DFT results

compound & system & functional & remark & result \\
\hline
V_O defect in the interface region of a-HfO2 on a-In3GaZn2O8 & 2.9 Å into the amorphous In3GaZn2O8 from interface 1, total charge +1, reaction: H in the O vacancy → the vacancy + H on a nearby anion & HSE06 + transition-state theory with a kT/h prefactor & one path at one site in one model; not checked against measurements & log10 of the zero-point-corrected forward rate per second (at 125 °C) -1.5; log10 of the zero-point-corrected forward rate per second (at 400 °C) 4.6 \\
an O vacancy near the interface of amorphous HfO2 on amorphous In2O3 & 2.4 Å into the amorphous In2O3 from interface 1, total charge +1, reaction: H in the O vacancy → the vacancy + H on a nearby anion & r2SCAN + transition-state theory with a kT/h prefactor & one path at one site in one model; not checked against measurements & log10 of the zero-point-corrected forward rate per second (at 125 °C) -4.1; log10 of the zero-point-corrected forward rate per second (at 400 °C) 3.1 \\
an O vacancy near the interface of amorphous Al2O3 on amorphous InGaZn4O7 & 1.0 Å into the amorphous InGaZn4O7 from interface 1, total charge +1, reaction: H in the O vacancy → the vacancy + H on a nearby anion & r2SCAN + transition-state theory with a kT/h prefactor & one path at one site in one model; not checked against measurements & log10 of the zero-point-corrected forward rate per second (at 125 °C) -7.8; log10 of the zero-point-corrected forward rate per second (at 400 °C) 0.9; log10 of the zero-point-corrected reverse rate per second (at 125 °C) -3.1; log10 of the zero-point-corrected reverse rate per second (at 400 °C) 3.7 \\
unsaturated bond on three-coordinate Si (nearest neighbors Ge, O and Si) near the boundary between SiO2 and the (001) face of Si0.5Ge0.5 strained to the lattice parameter of Si & 0.7 Å into the Si0.5Ge0.5 from interface 2, total charge +1, reaction: among the atoms of Si-H + H on an anion, a step that breaks O-H and forms H-H & HISS + transition-state theory with a kT/h prefactor & one path at one site in one model; a more direct path may be much lower; the H2 is bound to the site; the same calculation in HSE06 missed its lab check & log10 of the zero-point-corrected forward rate per second (at 125 °C) 10.8; log10 of the zero-point-corrected forward rate per second (at 400 °C) 11.9 \\